Calculated properties

formula; case; method; remark; result
wurtzite ZnO; complex formed by a zinc vacancy defect and a sulfur atom occupying an oxygen lattice site (Vac_Zn–S_O), charge -1, spin 1/2, about Cs symmetry, nucleus: O with 4 Zn at 1.96 to 1.99 Å, 3.59 Å from the atom with the most spin, mean of 2 alike; HSE06; this charge is never the stable one; "isotropic ¹⁷O hyperfine coupling a -4.34 MHz; axial ¹⁷O hyperfine coupling b (A∥ = a + 2b) -3.89 MHz; quadrupole coupling eQVzz/h of ¹⁷O -0.47 MHz; field-gradient asymmetry η 0.58; net spin on the atom (in its Voronoi cell) 0.022 electrons; net s spin on the atom (in its PAW sphere) 0.001 electrons"
gaseous AlH3(NCMe); name: (acetonitrile)trihydridoaluminium; binary-encounter-Bethe (BEB) theory on G0W0 levels//ωB97X-D3(BJ); this method missed its lab check; peak total electron-impact ionization cross section 10.9 Å²
cleavage of the Sn–O bond by aqueous F⁻ in the Sn(OH)3-OSn(OH)3 cluster model of SnO2; 6 additional explicit water molecules, 1 M etchant, alternative to the lowest pathway found, incoming group binds to the metal first; PBE0-D3(BJ)/SMD//B3LYP-D4; "this method missed its lab check; rough, as a constrained structure stands in for a saddle; the metal has fewer neighbors than in many solids, so may react far more easily than its film; the metal may hold too few waters; ωB97M-V's barriers on metals are below measured ones; forms with a further bridge, which can be much lower, were left out"; Gibbs energy barrier at 25 °C (largest rise from the reactants or any minimum reached first) 50.8 kJ/mol
amorphous In-Ga-Zn oxide (In:Ga:Zn = 5:1:6); "O atom (neighbours Ga at 1.85 Å (which has 4 O), Zn at 2.10 Å (4 O), Zn at 2.11 Å (4 O), In at 2.48 Å (6 O); 1.64 Å from the defect) at an O vacancy (charge +2; the missing O was bonded to 1 In, 1 Ga and 2 Zn; nearest metals Zn at 1.9 Å, Zn at 2.2 Å, Ga at 2.4 Å, In at 2.6 Å and Zn at 3.1 Å), 1 eV broadening, energy scale calibrated to ZnO's measured peak"; LAK with a full core hole on r2SCAN geometries; "such values missed their lab check; a learned potential made the glass"; "onset of the O K-edge absorption (where the cross-section reaches 0.25 Mb) 531.82 eV; centroid of the O K-edge absorption (over 528 to 548 eV) 538.15 eV; peak energy of the O K-edge absorption (1st of 3 peaks) 533.6 eV; peak energy of the O K-edge absorption (2nd of 3 peaks) 535.9 eV; peak energy of the O K-edge absorption (3rd of 3 peaks) 538.8 eV"